Computed values

crystal & theory & remark & result \\
\hline
the reaction RuCl(CO)3* → RuCl(CO)2* + CO* on Ru(0001) & harmonic transition-state theory on r2SCAN+rVV10//rev-vdW-DF2 & the same calculation in rev-vdW-DF2 missed its lab check on barriers; an earlier saddle may be higher & decadic logarithm of the forward rate coefficient in s⁻¹ at 200 °C 7.2; decadic logarithm of the forward rate coefficient in s⁻¹ at 300 °C 8.5; decadic logarithm of the forward rate coefficient in s⁻¹ at 400 °C 9.3; log10 k$_b$ (s⁻¹ per site, unit coverages) at 300 °C 9.7 \\
reaction Al(N(CH3)2)(CH3)2* → Al(CH3)2* + N(CH3)2* on Mo(110) & harmonic transition-state theory on RPBE//rev-vdW-DF2 & - & decadic logarithm of the forward rate coefficient in s⁻¹ at 200 °C 8.2; decadic logarithm of the forward rate coefficient in s⁻¹ at 300 °C 9.0; decadic logarithm of the forward rate coefficient in s⁻¹ at 400 °C 9.5; log10 k$_b$ (s⁻¹ per site, unit coverages) at 300 °C 6.3; log10 of the reactive sticking coefficient at 300 °C -2.8 \\